compound & system & method & remark & rising-edge energy at 0.25 Mb in the O K-edge absorption spectrum [eV] & intensity-weighted mean energy of the O K-edge absorption (528–548 eV) [eV] & energy position of peak 1 of 4 in the O K-edge X-ray absorption near-edge structure [eV] & position of the 2nd of 4 oxygen K-edge absorption peaks [eV] & E$_{peak}$ (O K-edge absorption, peak 3 of 4) [eV] & location of the 4th of 4 maxima in the O K-edge absorption cross-section [eV] \\
\hline
a-InGaZnO$_4$ obtained at a quenching rate of 270 K ps⁻¹ & O atom (neighbours Ga at 1.86 Å (which has 5 O), Zn at 1.94 Å (4 O), In at 2.13 Å (5 O); 2.62 Å from the defect) at an O vacancy (charge 0; the missing O was bonded to 2 Ga and 1 Zn; nearest metals Zn at 1.6 Å, Ga at 1.8 Å, Ga at 1.8 Å, Zn at 3.2 Å and In at 3.4 Å), spectral broadening 1 eV, measured ZnO peak used as the energy calibration standard & r²SCAN with half a core hole & such values missed their lab check; a learned potential made the glass & 530.75 & 538.59 & 531.4 & 535.7 & 539.7 & 545.1 \\